{"compound": "an interstitial O2 molecule in amorphous In-Zn oxide (In:Zn = 1:1)", "system": "at a site beside a void where it rests at charge 0 as a triplet O2 molecule, with O bonded to no metal, and O bonded to no metal", "method": "HSE06 (relaxed in HSE06)", "remark": "a learned potential made the glass; not checked against measurements, and a related check on crystals missed; one site in one model", "(0/-2) CTL below the CBM [eV]": 0.25, "(0/-1) CTL below the CBM [eV]": 0.50, "(-1/-2) CTL below the CBM [eV]": 0.00}
{"compound": "H interstitial in amorphous In-Ga-Zn-O (In:Ga:Zn = 1:4:1)", "system": "174-atom sample no. 5", "method": "HSE06", "remark": "a learned potential made the glass; not checked against measurements; the RPA puts such levels lower in energy", "conduction band minimum minus the (+1/-1) transition level from the lowest formation energy over sites in each charge state (only the hydride included for -1) [eV]": -0.65, "(+1/-1) charge transition level below the conduction band minimum, between the most stable site of each charge state [eV]": -0.52}
{"compound": "O_i in a-In2O3", "system": "at a site where it rests at charge 0 as a peroxide ion, with O bonded to In at 2.21 Å, In at 2.45 Å, In at 2.57 Å, and O bonded to In at 2.18 Å, In at 2.23 Å", "method": "DD-PBE0", "remark": "a learned potential made the glass; not checked against measurements, and a related check on crystals missed; one site in one model", "(0/-2) CTL below the CBM [eV]": 0.70, "(0/-2) CTL above the VBM [eV]": 1.94}
{"compound": "O interstitial in amorphous In-Ga-Zn-O (In:Ga:Zn = 3:1:2)", "system": "at a site where it rests at charge 0 as a peroxide ion, with O bonded to In at 2.15 Å, In at 2.17 Å, and O bonded to Zn at 2.00 Å, In at 2.26 Å", "method": "HSE06", "remark": "a learned potential made the glass; not checked against measurements, and a related check on crystals missed; a single hole may be bound too weakly; one site in one model", "(0/-1) CTL below the CBM [eV]": 0.61, "(-1/-2) CTL below the CBM [eV]": 1.12, "(0/-1) CTL above the VBM [eV]": 1.61, "(-1/-2) CTL above the VBM [eV]": 1.09}
{"compound": "Cl on O's site in amorphous In-Zn oxide (In:Zn = 1:2)", "system": "mean over sites", "method": "HSE06", "remark": "a learned potential made the glass; not checked against measurements; some of its traps are shallow in r2SCAN, and may ionise in a larger cell", "(+1/-1) CTL below the CBM [eV]": -0.90}
{"compound": "nitrogen substituting for oxygen in amorphous indium gallium zinc oxide (In:Ga:Zn = 1:2:1)", "system": "at an O site originally bonded to Ga at 1.84 Å, Zn at 1.88 Å, Ga at 1.88 Å", "method": "DD-PBE0", "remark": "a learned potential made the glass; not checked against measurements, and a related check on crystals missed; one site in one model; may include the glass's own relaxation", "(+1/-1) CTL below the CBM [eV]": 0.97, "(+1/-1) CTL above the VBM [eV]": 2.97}
{"compound": "F_O in a-InGaZnO4 (cooling rate 3 K/ps)", "system": "at an O site originally bonded to Ga at 1.87 Å, Zn at 2.06 Å, In at 2.12 Å", "method": "HISS", "remark": "a learned potential made the glass; not checked against measurements; one site in one model; includes a lasting rearrangement of the glass", "(+1/-1) CTL below the CBM [eV]": -0.56}
{"compound": "O-site vacancy in amorphous quaternary In–Ga–Zn–O, In:Ga:Zn = 1:3:2", "system": "168-atom sample no. 5", "method": "HSE06 (relaxed in HSE06)", "remark": "a learned potential made the glass; not checked against measurements; the RPA puts such levels lower in energy", "(+2/0) charge transition level below the conduction band minimum, between the most stable site of each charge state [eV]": 0.20}
{"compound": "O interstitial in amorphous In-Zn-O (In:Zn = 1:3)", "system": "at a site where it rests at charge 0 as a peroxide ion, with O bonded to Zn at 2.08 Å, In at 2.27 Å, and O bonded to Zn at 2.02 Å, Zn at 2.02 Å, Zn at 2.05 Å", "method": "HISS", "remark": "a learned potential made the glass; not checked against measurements, and a related check on crystals missed; one site in one model; includes a lasting rearrangement of the glass", "(0/-2) CTL below the CBM [eV]": 0.98, "(0/-2) CTL above the VBM [eV]": 1.83}
{"compound": "O_i in a-Ga2O3", "system": "at a site where it rests at charge 0 as a peroxide ion, with O bonded to Ga at 1.93 Å, Ga at 2.05 Å, and O bonded to Ga at 1.85 Å, Ga at 2.02 Å", "method": "HSE06", "remark": "a learned potential made the glass; not checked against measurements, and a related check on crystals missed; the RPA puts such levels lower in energy; one site in one model", "(0/-2) CTL below the CBM [eV]": 1.82}
{"compound": "H interstitial in amorphous In-Ga-Zn-O (In:Ga:Zn = 5:1:6)", "system": "mean over sites", "method": "HISS", "remark": "a learned potential made the glass; not checked against measurements; some of its traps are shallow in r2SCAN, and may ionise in a larger cell", "(+1/-1) CTL below the CBM [eV]": -0.53, "(+1/-1) charge transition level below the conduction band minimum, after any downhill hop in each charge state [eV]": -0.52}
{"compound": "H interstitial in amorphous In-Zn-O (In:Zn = 2:1)", "system": "168-atom sample no. 2", "method": "HSE06 (relaxed in HSE06)", "remark": "a learned potential made the glass; not checked against measurements; the RPA puts such levels lower in energy", "conduction band minimum minus the (+1/-1) transition level from the lowest formation energy over sites in each charge state (only the hydride included for -1) [eV]": -1.24, "(+1/-1) charge transition level below the conduction band minimum, between the most stable site of each charge state [eV]": -0.84}
{"compound": "H interstitial in amorphous In-Ga-O (In:Ga = 3:1)", "system": "180-atom sample no. 7", "method": "HSE06", "remark": "a learned potential made the glass; not checked against measurements; the RPA puts such levels lower in energy", "conduction band minimum minus the (+1/-1) transition level from the lowest formation energy over sites in each charge state (only the hydride included for -1) [eV]": -1.16, "(+1/-1) charge transition level below the conduction band minimum, between the most stable site of each charge state [eV]": -0.91}
{"compound": "an interstitial O2 molecule in amorphous In-Ga-Zn oxide (In:Ga:Zn = 4:1:1)", "system": "at a site beside a void where it rests at charge 0 as a triplet O2 molecule, with O bonded to no metal, and O bonded to no metal", "method": "HSE06 (relaxed in HSE06)", "remark": "a learned potential made the glass; not checked against measurements, and a related check on crystals missed; one site in one model", "(0/-2) CTL below the CBM [eV]": 0.22, "(0/-1) CTL below the CBM [eV]": 0.57, "(-1/-2) CTL below the CBM [eV]": -0.12}
{"compound": "O-site N in amorphous In-Zn mixed oxide ([In]:[Zn] = 1:5)", "system": "at an O site originally bonded to Zn at 1.90 Å, Zn at 1.91 Å, Zn at 1.92 Å, In at 2.30 Å", "method": "DD-PBE0", "remark": "a learned potential made the glass; not checked against measurements, and a related check on crystals missed; a single hole may be bound too weakly; one site in one model; may include the glass's own relaxation", "(+1/0) CTL below the CBM [eV]": 1.17, "(0/-1) CTL below the CBM [eV]": 1.21, "(+1/0) CTL above the VBM [eV]": 1.58, "(0/-1) CTL above the VBM [eV]": 1.55}
{"compound": "nitrogen substituting for oxygen in amorphous indium gallium zinc oxide (In:Ga:Zn = 4:2:3)", "system": "at an O site originally bonded to Zn at 1.94 Å, In at 2.12 Å, In at 2.24 Å, In at 2.28 Å", "method": "HISS", "remark": "a learned potential made the glass; not checked against measurements, and a related check on crystals missed; one site in one model", "(+1/-1) CTL below the CBM [eV]": 1.18, "(+1/-1) CTL above the VBM [eV]": 1.84}